At the r²SCAN on rescaled PBEsol geometries level, a freestanding (11$\bar{2}$0) thin film (t = 0.49 nm) of cobalt (P6$_{3}$/mmc, #194) (4-layer slab) shows an electronic density of states at the Fermi energy, N(E$_{F}$) of 0.920 states/(eV atom).
According to RPBE on rescaled r²SCAN geometries, interstitial H in titanium diboride (P6/mmm, #191) (P_H$_{2}$ = 1 bar, solid solution only, compounds not considered) (remark: not checked against measurements) has a log10 of the hydrogen solubility (atoms per host atom) at 100 °C of -25.7, a log10 of the hydrogen solubility (atoms per host atom) at 400 °C of -15.8 and a log10 of the hydrogen solubility (atoms per host atom) at 800 °C of -11.2.
At the r²SCAN+rVV10 level, one CO molecule in SiOCN (amorphous, 11 at% H, model formula Si$_{40}$O$_{40}$N$_{18}$C$_{10}$H$_{14}$) (at one cell's bottleneck, in a ring of 9 Si, 2 C, 4 N and 3 O atoms, centred 1.94 Å from the nearest atom of the undisturbed glass, closest contact C to H 2.32 Å, at the transition state) (remark: the glass is a bond-switching model; for the intact gas, which may also react with the glass) shows a highest harmonic eigenfrequency of the guest with the glass immobilised of 2110 cm⁻¹, a 2nd highest harmonic vibrational wavenumber of the guest in the rigid glass of 310 cm⁻¹, a 3rd highest harmonic vibrational wavenumber of the guest in the rigid glass of 280 cm⁻¹, a guest harm. vib. freq. (4th highest, glass fixed) of 190 cm⁻¹ and a guest harm. vib. freq. (5th highest, glass fixed) of 140 cm⁻¹.
According to r²SCAN + spin-orbit coupling, A15 Mo$_{3}$Ge (DFT-r2SCAN optimised crystal structure) has a product of bulk resistivity and electron mean free path, ρ₀λ, for constant mean free path of 9.56 ×10⁻¹⁶ Ω m².
According to scalar-relativistic LDA, an isolated pair of neutral Ti and V atoms (lowest electronic state found, classical scattering by the repulsive part of the potential, by centre-of-mass energy) (remark: not checked against measurements) has a diffusion cross-section Q⁽¹⁾ at E = 100 eV of 2.87 Å², a diffusion cross-section Q⁽¹⁾ at E = 300 eV of 1.78 Å², a diffusion cross-section Q⁽¹⁾ at E = 1000 eV of 0.969 Å² and a diffusion cross-section Q⁽¹⁾ at E = 3000 eV of 0.466 Å².
At the RPBE//rev-vdW-DF2 level, the reaction HCOO* → CO2* + H* on Mo(321) shows a barrier height from the adsorbed reactant to the transition state of 1.21 eV.
At the optB88-vdW//r²SCAN+rVV10 level, an inhibitor layer of iodoethane (bound by EtI → C2H5* + I*) on clean (111) surface of copper (1.48 nm² supercell) (remark: r2SCAN+rVV10 missed its lab check on layers' densities and losses) shows a saturation packing density, limited by available sites or by a loss of over 0.5 eV in energy gain relative to the first molecule of 2.7 molecules per nm².
According to HSE06 on r²SCAN geometries, Si3Ge (P-4m2) with Al on 4.17% of the Si sites (1.5×10²¹ cm⁻³) (ordered alloy, periodic array of neutral dopants, site beside 2 Si and 2 Ge, at the undoped r2SCAN lattice, site symmetry mm2, no spin-orbit coupling) (remark: this method missed its lab check; another form is close in energy, and other methods may prefer it) has a calculated dopant-induced band-gap change ΔE$_{g}$ between host-derived band edges of -0.120 eV.
At the r²SCAN+rVV10 level, polar orthorhombic (Pca21) HfO$_{2}$ ((101)-oriented film at +2% biaxial strain, lowest unconstrained polarization-switching path found for 32 formula units) (remark: not checked against measurements) shows a barrier height for polarization switching of 54.4 meV per formula unit.
At the RPBE//rev-vdW-DF2 level, TaBr2 adsorbed on Si-terminated TaSi2(10-12) (remark: the same calculation in rev-vdW-DF2 missed its lab check) shows a ΔE$_{f}$ (vs. Ta(s), HBr(g), H$_{2}$(g)) of -2.56 eV.
At the GGA-PBEsol level, diffusion of self-interstitial Al in the plane of the Σ3 (112)/[1$\bar{1}$0] symmetric tilt GB in NiAl (CsCl prototype) (remark: not checked against measurements; a path might leave an antisite behind) shows a ΔE$_{m}$ ([11$\bar{1}$]) of 1.06 eV.
At the r²SCAN level, an In atom (bonded to 5 O and 1 H; to 6 O without the defect; 1.97 Å from the defect) at an O vacancy holding one H (charge +1; as H on metal; the missing O was bonded to 2 In and 1 Ga; nearest metals Ga at 1.7 Å, In at 2.2 Å, In at 2.3 Å, Zn at 2.7 Å and Zn at 3.5 Å) in amorphous 4:2:3 indium-gallium-zinc oxide (remark: not checked against measurements; a learned potential made the glass; without the cell's charged background, about 0.2 eV higher per unit of positive charge; with the core hole its sign may differ) shows an In 1s binding energy shift in the initial-state approximation, relative to the In mean in the pristine film of 0.42 eV and an In 1s BE shift (initial state only, same atom, defective minus pristine) of 0.41 eV.